Computed values

| crystal | case | functional | remark | ΔE‡_overall, largest rise from any state to a subsequent one, desorption step included [eV] |
|---|---|---|---|---|
| amorphous InGaZnO4 with 6.9 OH/nm² | reaction O-H* + O-Sn(NMe2)3* → (O)2Sn(NMe2)2* + HNMe2 (later ligand exchange; following O-H* + Sn(NMe2)4 → O-Sn(NMe2)3* + HNMe2; the grafted Sn is bonded to two O of the surface), 1.16 nm² slab cell | r²SCAN+rVV10 | this method missed its lab check on barriers; one patch of a glass that a learned potential made; other bonds change too; the path ends above the lowest product, and the step's own rise may be far lower | 2.60 |